First-principles data

Within HSE06-D3(BJ)//r²SCAN+rVV10, the reaction O-InMe2* + NH2 → O-InMe(CH2)* + NH3 (hydrogen abstraction by a radical; following O-H* + InMe3 → O-InMe2* + CH4; the grafted In is bonded to one O and one OH of the surface) on α-cristobalite SiO2(101) with a single-silanol surface concentration of 4.9 × 10¹⁴ cm⁻² (slab area 1.63 nm² per cell) (remark: not checked against measurements; depends by tenths of an eV on whether the radical is hydrogen-bonded; depends on whether the radical takes a hydrogen bond) is found to have a ΔE‡ relative to the adsorbed reactants of 0.43 eV, a TS energy relative to isolated reactants of 0.21 eV, an E(TS) − E(adsorbed products) of 0.68 eV and an overall ΔE‡ including the desorption step (greatest rise from any state to any that follows it) of 0.43 eV.

The etch step (*Si)3SiCl + H2O(g) → (*Si)2SiCl(OH) + *SiH (H2O breaking the Si-Si back bond) on H-covered Si(111) with one adatom bound to each topmost Si (supercell cross-section 1.15 nm²) was studied in RPBE//r²SCAN+rVV10 (remark: r2SCAN+rVV10 missed its lab check on barriers), where its reaction barrier measured from the adsorbed initial state equals 2.31 eV, its TS energy relative to isolated reactants equals 2.33 eV and its reverse barrier equals 1.65 eV.